Simulation summary

* amorphous SiO2 of low density, one triplet O2 molecule, at one cell's lowest site, centred 3.14 Å from the nearest atom of the undisturbed glass, closest contact O to O 3.15 Å: r²SCAN on r²SCAN+rVV10 geometries (remark: not checked against measurements; the glass is a bond-switching model; the search can miss sites where the gas takes an electron or reacts) energy of solution from the gas phase (negative if energetically favourable) -0.09 eV
* Σ65 (11 3 0)[001] symmetric tilt grain boundary in bcc W: r2SCAN r<sub>void</sub>,max (void center to nearest nucleus) 2.32 Å